According to DFT-PBE, rhombohedral PbSi5N8 (R-3m, No. 166) (remark: doubtful) has a reciprocal of the direction-averaged inverse hole effective mass of 1.010 m_e.
At the vdW-DF-cx level, TiSSe (P63mc) (remark: doubtful) shows a mean density of states in a window of roughly ±0.2 eV centred on E_F of 0.239 states/eV per atom.
At the DFT-PBE level, tetragonal MoCSi (I4mm, No. 107) (-0.8% (001) biaxial strain) shows a mean density of states in a window of roughly ±0.2 eV centred on E_F of 0.473 states/eV per atom, an average electron speed at the Fermi level of 4.553 10⁵ m/s, a strain energy E_s of 1.686 meV/atom and an average in-plane stress (tensile positive) of -2.114 GPa.
At the rev-vdW-DF2 level, cubic YGa3 intermetallic (Pm-3m, No. 221) shows a Voigt-Reuss-Hill Poisson ratio ν_VRH of 0.264, an isotropic aggregate V_P of 4.345 km s⁻¹, a polycrystalline transverse sound velocity of 2.461 km s⁻¹ and an elastic-constant Debye temperature T_D of 304.2 K.